First-principles data

Calculations on Li2MgZnSb2 (space group P-4m2) with GGA-PBEsol (remark: without LO-TO splitting) yield a maximum zone-center phonon frequency (no LO-TO splitting) of 348 cm^-1.
Calculations on Ba4Hf3O10 (space group I4/mmm) ([100], [001] shear strain component = +2.25%) with PET-OMat-S (machine-learned potential) (remark: without LO-TO splitting) yield a maximum zone-center phonon frequency (no LO-TO splitting) of 682 cm^-1.
With PET-OMat-S (machine-learned potential), we obtain for SrPt2In2 (space group I4/mmm) (remark: without LO-TO splitting) a maximum zone-center phonon frequency (no LO-TO splitting) of 154 cm^-1.
With PET-OMat-S (machine-learned potential), we obtain for Sc4In2AsTe (space group Cmmm) (remark: without LO-TO splitting) a maximum zone-center phonon frequency (no LO-TO splitting) of 226 cm^-1.
Calculations on BaRhCoP2 (space group I-4m2) with SevenNet-0 (machine-learned potential) (remark: without LO-TO splitting) yield a maximum zone-center phonon frequency (no LO-TO splitting) of 328 cm^-1.
Calculations on Zr2SSeTe2 (space group P3m1) (-3% biaxial strain parallel to (0001)) with rVV10 (remark: without LO-TO splitting) yield a maximum zone-center phonon frequency (no LO-TO splitting) of 298 cm^-1.
Calculations on Rb2KTlBr4 (space group P2/m) with MACE-MPA-0 (machine-learned potential) (remark: without LO-TO splitting) yield a maximum zone-center phonon frequency (no LO-TO splitting) of 104 cm^-1.
With GGA-PBEsol, we obtain for Pb3ZnS3Se (space group P3m1) (remark: without LO-TO splitting) a maximum zone-center phonon frequency (no LO-TO splitting) of 294 cm^-1.